Simulation summary

## bare RuAl(110) surface, C atom (bonded to 3 H and N; one of 3 alike) of intact adsorbed NMe3, areal coverage of 1.00 per square nanometer
RPBE ΔSCF on r²SCAN+rVV10 geometries results
remark: not checked against measurements
core-level C 1s binding-energy shift (relative to C bonded to 3 H and N in gaseous NMe3, after adding the adsorbate-free surface's work function): -0.90 eV

## wurtzite AlN (space group P63mc), Be on Al's site
r²SCAN results
unpaired electrons (charge 0): 1
unpaired electrons (charge -1): 0.0

## Ba-doped monoclinic HfO2 (P21/c) with Ba on 6.25% of cation sites and charge-compensating vacancies on 3.12% of O sites, zero stress, one Hf30Ba2O62 special quasirandom structure (SQS)
r²SCAN+rVV10 results
mean static permittivity (at fixed strain): 18.5
lowest principal static permittivity (at fixed strain): 15.5
middle principal static permittivity (at fixed strain): 18.6
highest principal static permittivity (at fixed strain): 21.6

## single Cu adatom on Pd(1 ML, pseudomorphic)/Mo(110)
r²SCAN+rVV10 results
remark: the added element's arrangement is assumed
distance to the nearest Pd atom (at the easiest hop's saddle): 2.43 Å
height above the clean surface's outermost atom (at the easiest hop's saddle): 1.96 Å
Bader charge (at the easiest hop's saddle): 0.07 e
magnitude of its Hirshfeld spin moment (at the easiest hop's saddle): 0.00 μB

## gas-phase reaction SnCl3(NHiPr) → SnCl3(NH2) + propene
CCSD(T)//PBE0-D3(BJ) results
remark: not checked against measurements
activation enthalpy at 298 K (one step): 279.3 kJ/mol

## 2×1-reconstructed clean Si(001) surface at −1.5% biaxial in-plane strain, neutral In atom on Si's site, 2.29 nm² slab cell
RPBE//r²SCAN+rVV10 results
remark: r2SCAN+rVV10 missed its lab check; includes a rearrangement of the surface; may include the trapping of the dopant's carrier
segregation energy from the ninth atomic layer to the fourth atomic layer (under a dimer row) (negative if favourable): -0.40 eV

## BPSG (Si28B6P4O75 model, Si:B:P = 14:3:2), reaction Si-O + HF → Si-F + H-O of one molecule with one Si-O bond, encounter complex before reaction at one typical 1.61 Å bond, first shell of attacked Si: 4 O, of departing O: 2 Si, angle at O 150°
r²SCAN+rVV10 results
remark: the glass is a bond-switching model
distance from the attacked Si to the leaving O: 1.61 Å
distance from the attacked Si to the molecule's F: 3.72 Å
distance from the molecule's F to the transferred H: 0.95 Å
distance from the leaving O to the transferred H: 2.71 Å

## cubic diamond (carbon), substitutional Mn, net charge -1 e
GGA-PBEsol results
remark: from a small supercell, whose images affect the defect strongly
distance from Mn to C (the 4 nearest C): 1.74 Å
stretching force constant between Mn and C (the 4 nearest C): 27.7 eV/Å²

## single Sn_Si defect 6.1 Å beneath the Si-terminated CoSi2(111) surface
r²SCAN+rVV10 on rescaled rev-vdW-DF2 geometries results
remark: the same calculation in rev-vdW-DF2 missed its lab check on pure metals; the thin clean slab is slightly more stable with its upper planes slid
substitution energy (Sn taken from solid α-Sn, Si returned to solid Si): 1.85 eV

## anion dissociation (WF5(SH)⁻ → WF4(SH)⁻ + F, gas phase)
ωB97M-V//ωB97X-D3(BJ) results
remark: not checked against measurements; a ground state's spin is unsure
dissociation energy at 0 K: 5.41 eV

## chlorinated (-111) facet of m-HfO2 carrying 9.2 Cl per square nanometre, reaction Hf* + 4 Cl* + 4 Hacac(g) → Hf vacancy + Hf(acac)4(g) + 4 HCl(g) at a top Hf atom (originally bonded to 4 O and 3 Cl), lateral cell area of 1.31 nm²
r²SCAN+rVV10 results
remark: this method missed its lab check on which materials etch; includes the strain of a crowded layer; may include a rearrangement of the surface
overall reaction energy per atom removed: 0.71 eV

## gas-phase ion-pair dissociation e⁻ + WOCl → WCl⁺ + O⁻ + e⁻
PBE0-D3(BJ)//ωB97X-D3(BJ) results
remark: not checked against measurements
thermochemical threshold energy at 0 K: 13.95 eV

## Si-C bond breaking by aqueous F⁻/NH4⁺ etchant in the SiF3-CH3 cluster model of low-k carbon-doped oxide, explicit solvation by 3 extra waters, 1 molar etchant in preassociated form, associative channel
ωB97M-V/SMD//B3LYP-D4 results
remark: this method missed its lab check
electronic energy of the product complex relative to the separated reactants: -157.8 kJ/mol

## cubic rhodium (Rh) (space group #225), isolated 0.76 nm thick (100) slab, slab of 4 atomic layers, ordered O adlayer (6.9 atoms/nm²) on the top surface
RPBE on rescaled r²SCAN geometries results
remark: not checked against measurements
adsorption energy per O atom (against ½ O2, negative if bound, without zero-point energy): -1.60 eV

## aqueous-phase scission of the aluminum–oxygen bond in Al(OH)2(H2O)-OAl(OH)2(H2O) (a molecular model for Al2O3) by NH3, 3 additional explicit water molecules, 1 M etchant, pathway in which the metal first binds the incoming group
LC-ωPBE-D3(BJ)/SMD//B3LYP-D4 results
remark: this method missed its lab check; includes the metal's uptake of water; the metal may hold too few waters; forms with a further bridge, which can be much lower, were left out
Gibbs energy of the reactant complex relative to the separated reactants (25 °C): -25.4 kJ/mol
Gibbs energy of the first transition state relative to the separated reactants (Al-N forms, 25 °C): 16.0 kJ/mol
Gibbs energy of the intermediate relative to the separated reactants (with the bond whole and a new group other than water on the metal, 25 °C): -15.3 kJ/mol
Gibbs energy of the second transition state relative to the separated reactants (Al-O breaks, 25 °C): 26.2 kJ/mol
Gibbs energy of the product complex relative to the separated reactants (25 °C): 11.9 kJ/mol

## B atom adsorbed on the Al-terminated Al3Ta(110) surface
RPBE//rev-vdW-DF2 results
remark: the same calculation in rev-vdW-DF2 missed its lab check
formation energy (against BH3(g) and H2(g)): 0.75 eV